Calculations on Ga substituting for Ti in Ti3Se4 (P63/m) (8.33% Ga) with r²SCAN yield a cell length a of 9.874 Å, a cell length c of 3.642 Å, a mean dopant–neighbour distance over the 6 closest atoms of 2.654 Å and a per-atom volume change ΔV/V_0 of 1.673 %.
With r2SCAN+rVV10+SOC, we obtain for monoclinic Cu2Y2O5(010) surface (#12) (7.8 Å film) (remark: doubtful: the gap is so narrow that the bands may be crossed or inverted) a computed bandgap of 0.1 eV.
With HSE06, we obtain for substitutional Cl on the F site (Cl_F) (site 1 of 3) in monoclinic BiNiF5 (#15) (1 in 20) (remark: not the ground state) a computed widest DOS gap near the Fermi level E_F of 4.702 eV, a computed energy gap between occupied and unoccupied states of 4.702 eV, a total spin magnetic moment of the cell of 8 μ_B and a largest on-site spin moment of 1.802 μ_B.
Calculations on cubic Zr6Sc2SO (#225) with PBEsol yield a density of states N(E) averaged over approximately E_F ± 0.4 eV of 0.812 states/eV per atom, a Hill shear modulus of 57.38 GPa, a Young's modulus (Voigt–Reuss–Hill average) of 148.0 GPa, a max. Γ phonon freq. (computed cell) of 525.4 cm-1, a ΔE_mix vs. Pm-3m ScZr3O and Pm-3m ScZr3S of -50.12 meV atom⁻¹ and a Hill-averaged Poisson ratio of 0.289.
Calculations on the (11-20) surface of In2AlN3 (P-3m1) (6.3 Å film) with HISS yield a computed bandgap of 0.3 eV.
With r²SCAN, we obtain for trigonal InZnCsCl6(11-20) surface (#149) (12.9 Å film) an ionization potential of 7.6 eV.
Calculations on tetragonal ZnSc2 (#139) with HSE06 (remark: doubtful: it includes the strain energy of another functional's geometry) yield a ΔH_f of -0.2 eV/atom.
With HSE06, we obtain for tetragonal SnInCu (#129) (remark: doubtful: it includes the strain energy of another functional's geometry) a ΔH_f of 0.0 eV/atom.
With r²SCAN, we obtain for substitutional N on the S site (N_S) (site 2 of 8) in monoclinic Zn2CdBeS4 (#8) (3.12% N) a computed widest DOS gap near the Fermi level E_F of 2.464 eV and a computed energy gap between occupied and unoccupied states of 0.000 eV.
With rSCAN, we obtain for trigonal Fe3CoMn2 (#164) a magnetic moment per atom of 2.8 μ_B/atom.
Calculations on the (11-20) surface of TlCdSbCl6 (P312) (6.8 Å film) with TASK yield an ionization potential of 7.5 eV.
With vdW-DF, we obtain for tetragonal PdRh5(110) surface (#123) (3.8 Å film) a density of states N(E) averaged over approximately E_F ± 0.2 eV of 2.342 states/eV per atom.
Calculations on tetragonal MnZrGe2(100) surface (#129) (11.2 Å film) with HSE06 yield a workfunction of 4.3 eV.
Calculations on monoclinic Pt2Mg3Ba2 (#12) with MACE-MPA-0 (machine-learned potential) yield a ΔH_f of -0.6 eV/atom.
Calculations on orthorhombic MoVZrGe2 (#26) with PET-OMat-S (machine-learned potential) yield a transverse sound velocity v_t of the polycrystalline aggregate of 3.167 km/s and an elastic-constant Debye temperature T_D of 413.3 K.
Calculations on substitutional Si on the Al site (Si_Al) (site 1 of 3) in orthorhombic Al6Mn (#63) (1 in 36) with r²SCAN yield a density of states N(E) averaged over approximately E_F ± 0.4 eV of 0.297 states/eV per atom.
Calculations on Sc3RuRh2Ga3 (P-62m) with HSE06 yield a density of states N(E) averaged over approximately E_F ± 0.4 eV of 0.579 states/eV per atom.
With r2SCANh, we obtain for rhombohedral Au3Na2KP2 (#166) a volume of 23 Å^3/atom.
Calculations on a film with its surfaces parallel to the (001) planes of Pt2Rh (about 12 Å thick) with HSE06 yield a density of states N(E) averaged over approximately E_F ± 0.2 eV of 1.270 states/eV per atom.
Calculations on orthorhombic MgBaS2(100) surface (#59) (12.5 Å film) with WC yield an electron affinity of 2.2 eV.
Calculations on substitutional Y on the Mg site (Y_Mg) in chalcopyrite magnesium silicon arsenide (1 in 16) with SevenNet-l3i5 (machine-learned potential) yield a substitution energy of -0.6 eV.
Calculations on trigonal ZnPd6La2 (#164) with PBEsol yield a ΔH_f of -0.7 eV/atom.
Calculations on a neutral Ca-site vacancy (V_Ca) in hexagonal Sn2Rh3Ca (#183) (36-atom cell) with PBEsol yield a density of states N(E) averaged over approximately E_F ± 0.4 eV of 0.575 states/eV per atom.
Calculations on substitutional S on the O site (S_O) (site 2 of 2) in rhombohedral Ni4SrO8 (#166) (1 in 16) with vdW-DF2 (remark: doubtful: the cells may differ in a second way, such as a distortion that only some of them made, so their differences needn't come from the stated change) yield a density of states N(E) averaged over approximately E_F ± 0.4 eV of 0.590 states/eV per atom, a degree of spin polarisation around E_F of 45.14 %, a total spin magnetic moment of the cell of 3.63 μ_B and a largest on-site spin moment of 0.952 μ_B.